Computed values

Task: estimate the PBEsol result for Ca4Pb3Sn (space group P4/mmm).
Answer: D_calc 6.64 g/cm³, formation energy ΔEcp relative to the most competing phases 6 meV/atom and density of states at the Fermi energy 0.32 per eV per atom

Task: estimate the r2SCAN+rVV10 with HSE06 band edges result for the monoclinic HfO2(10-1)/α-CdP2(010) heterojunction.
Answer: ΔEv (HfO2 relative to CdP2) -3.57 eV and ΔEc (HfO2 relative to CdP2) -0.0266 eV

Q: What does r2SCAN+rVV10 with HSE06 band edges give for the trigonal MgCl2(0001)/hexagonal GaN(10-10) heterojunction?
A: The ΔEv (MgCl2 relative to GaN) is -2.64 eV and the ΔEc (MgCl2 relative to GaN) is 1.16 eV.

Q: What does r2SCAN+rVV10 with HSE06 band edges give for the Pt(111)/single-layer Bi2Se3 contact (remark: this method failed a lab check: a barrier's change between two contacts, against spectra)?
A: The hole injection barrier is 1.43 eV.

Q: What does r2SCAN+rVV10 give for fcc Pt(100)/tetragonal BiOCl(001) (remark: this method failed a lab check: work of separation)?
A: The W_sep is 0.716 J/m².

Task: estimate the r2SCAN result for WC-type tantalum carbide (remark: the magnetic order is undecided).
Answer: net magnetic moment μ 0.00 μB/atom

Task: estimate the r2SCAN+rVV10 result for rock-salt LiH(100)/rhombohedral LiCoO2(0001), lattice match 3.
Answer: W_sep 0.765 J/m², d_min (film–substrate) 1.74 Å and interface dipole Δ 2.51 eV

Q: What does r2SCAN+rVV10 with HSE06 band edges give for hexagonal C(0001) on rhombohedral InF3(01-12), lattice match 2 (remark: this method failed a lab check: a barrier's change between two metals on one substrate)?
A: The electron injection barrier is 0.179 eV and the hole injection barrier is 6.26 eV.

Task: estimate the PBEsol result for YTi2Rh2 (space group I4/mmm, No. 139).
Answer: bulk elastic modulus 145 GPa

Task: estimate the r2SCAN+rVV10 result for the TiN(100)/single-layer Sb2Te3 contact.
Answer: unrelaxed work of separation W_sep 0.705 J/m², interface distance d 3.07 Å, WF of the contact 2.82 eV and sheet-induced vacuum level shift 1.23 eV

Task: estimate the r2SCAN+rVV10 result for WSSe on PtTeS (remark: unreliable, as it has next to no gap).
Answer: interlayer adhesion energy 16.8 meV/Å², interlayer separation 3.32 Å and interface dipole Δ -0.335 eV

Q: What does r2SCAN+rVV10 give for tetragonal SnO2(100)/monoclinic SrGa4O7(001), lattice match 2?
A: The W_sep is 2.19 J/m², the d_min (film–substrate) is 1.89 Å and the interface dipole Δ is 1.37 eV.

Q: What does r2SCAN+rVV10 give for tetragonal SnF4(001)/fluorite-type HgF2(100)?
A: The W_sep is 0.711 J/m², the d_min (film–substrate) is 2.58 Å and the interface dipole Δ is 0.495 eV.

Q: What does r2SCAN+rVV10 with HSE06 band edges give for the cubic KCl(110)/hexagonal MnTe(10-10) heterojunction?
A: The ΔEv (KCl relative to MnTe) is -2.09 eV and the ΔEc (KCl relative to MnTe) is 3.44 eV.

Q: What does r2SCAN+rVV10 give for trigonal La2O3(01-11)/rhombohedral RbHoS2(11-20), lattice match 2?
A: The W_sep is 0.930 J/m², the d_min (film–substrate) is 2.15 Å and the interface dipole Δ is -0.493 eV.

Task: estimate the r2SCAN+rVV10 with HSE06 band edges result for the rhombohedral RbHoSe2(0001)/hexagonal WSe2(0001) heterojunction (remark: 4f levels left out).
Answer: ΔEv (RbHoSe2 relative to WSe2) 1.05 eV and ΔEc (RbHoSe2 relative to WSe2) 2.20 eV

Task: estimate the r2SCAN+rVV10 result for cubic Ir(111)/monoclinic HgCdO2(100).
Answer: d_min (film–substrate) 2.08 Å and interface dipole Δ 0.784 eV

Task: estimate the r2SCAN+rVV10 with HSE06 band edges result for the orthorhombic InBr(110)/orthorhombic InI(010) heterojunction.
Answer: ΔEv (InBr relative to InI) -0.000711 eV and ΔEc (InBr relative to InI) -0.111 eV

Task: estimate the r2SCAN+rVV10 result for orthorhombic YAlO3(001)/rhombohedral BiAlO3(11-20).
Answer: d_min (film–substrate) 1.87 Å

Q: What does r2SCAN+rVV10 give for cubic ScPt3(100)/zinc-blende ZnTe(100) (remark: this method failed a lab check: work of separation)?
A: The W_sep is 2.09 J/m².

Task: estimate the r2SCAN with hybrid band edges result for amorphous La0.6Si0.4O1.03N0.44 on 4H-SiC (remark: a learned potential made the glass; this method failed a lab check: barrier for electrons).
Answer: ΔEc (La0.6Si0.4O1.03N0.44 minus 4H-SiC) 0.777 eV

Q: What does r2SCAN give for the (11-20) surface of InSn2ON3 (space group R-3m)?
A: The surface energy per unit area is 1.39 J/m².

Q: What does r2SCAN+rVV10 with HSE06 band edges give for Sb(0001) on a β-gallia-structured Ga2O3(100) substrate?
A: The electron injection barrier is 0.707 eV.

Task: estimate the r2SCAN+rVV10 with HSE06 band edges result for hexagonal LaGa2(10-11) on cubic NaF(100) (remark: this method failed a lab check: a barrier's change between two metals on one substrate).
Answer: electron injection barrier 2.30 eV and hole injection barrier 6.54 eV

Q: What does r2SCAN+rVV10 give for Fm-3m LiCl(100) on Ia-3 In2O3(100)?
A: The W_sep is 0.776 J/m², the d_min (film–substrate) is 1.80 Å and the interface dipole Δ is -0.519 eV.

Task: estimate the r2SCAN+rVV10 with HSE06 band edges result for monolayer antimonene on VN(100) (remark: this method failed a lab check: a barrier's change between two contacts, against spectra).
Answer: electron injection barrier 0.441 eV and hole injection barrier 1.03 eV

Task: estimate the r2SCAN with hybrid band edges result for the amorphous P2Zr2O9–4H-SiC interface (remark: a learned potential made the glass).
Answer: ΔEv (barrier for holes from 4H-SiC into P2Zr2O9) 2.59 eV

Task: estimate the r2SCAN+rVV10 result for Pm-3m RuAl(110) on Pm-3m KZnF3(100) (remark: this method failed a lab check: work of separation).
Answer: W_sep 1.06 J/m²

Task: estimate the a learned potential, on a structure that it relaxed and DFT didn't result for PrRh4Ga (space group P6/mmm, No. 191) (partner: Cu(111)).
Answer: Wad on Cu(111) (MLIP energies and geometry, not DFT-relaxed) 3.59 J/m²

Q: What does r2SCAN+rVV10 give for CsCl-type PrCd(100)/cubic Ar(100) (remark: this method failed a lab check: work of separation)?
A: The W_sep is 0.0885 J/m².

Task: estimate the HSE06+SOC result for the In0.625Ga0.375As/In0.875Al0.125P heterojunction (substrate: InP(001)).
Answer: ΔEc (In0.875Al0.125P relative to In0.625Ga0.375As) 0.544 eV, ΔEv (In0.625Ga0.375As relative to In0.875Al0.125P) 0.493 eV, theoretical band gap of In0.625Ga0.375As 0.536 eV and theoretical band gap of In0.875Al0.125P 1.57 eV

Q: What does r2SCAN+rVV10 give for orthorhombic OsP2(010)/orthorhombic MgTi2O5(001)?
A: The W_sep is 0.918 J/m², the d_min (film–substrate) is 2.60 Å and the interface dipole Δ is 1.55 eV.